CdHgZn3S5 (space group R3m), -0.75% biaxial strain in the (11-20) plane
functional: DFT (LDA)
volume: 20.7 Å³ per atom

Ta<sub>4</sub>Al<sub>3</sub>Ru (space group Im-3m)
functional: PET-OMat-S (machine-learned potential)
lowest optical phonon at the zone centre (negative if imaginary): -123.2 cm⁻¹

cubic CaZrO3 (space group Pm-3m)
functional: revPBE
remark: doubtful
hole mass (harmonic mean over directions): 1.336 m_e

ScInGa2O6 (space group P-3m1), +1% biaxial strain in the (0001) plane
functional: DFT-PBEsol
strain normal to the (0001) plane: -0.988 %

Pb<sub>4</sub>CGe<sub>3</sub> (space group Amm2)
functional: DFT-r2SCAN
density of states within about 0.2 eV of the Fermi level: 0.242 states/eV per atom

YHg (space group Pm-3m), -2% equibiaxial strain in (001)
functional: DFT-PBEsol
remark: doubtful: differences from other cells or methods may come from unequal k-meshes, smearings or other settings
lowest optical phonon at the zone centre (negative if imaginary): 104.4 cm⁻¹

ordered MgGe<sub>0.5</sub>Si<sub>0.5</sub>N<sub>2</sub> (space group Pc), under uniaxial strain of +1.5% in the [010] direction
functional: PET-OMat-S (machine-learned potential)
volume: 11.5 Å³ per atom

Au4GaPb (space group R3), at 6 GPa
functional: DFT-PBEsol
density of states within about 0.2 eV of the Fermi level: 0.325 states/eV per atom